We ran AM05 on orthorhombic In8Ge2Sb4SeS in Amm2, no. 38 (remark: doubtful: it includes the strain energy of another functional's geometry) and found that its alloy formation enthalpy from the I-42m parent compounds In4GeSb2Se and In4GeSb2S is 0.694 meV/atom.